Computed values

Within MACE-MPA-0 (machine-learned potential), rhombohedral Fe2Sb3 in R-3c is found to have a mean atomic volume of 19.9 Å3/atom.